DFT results

## Pt$_4$Br$_7$F$_9$ in P2
rev-vdW-DF2 results
calculated energy gap: 0.59 eV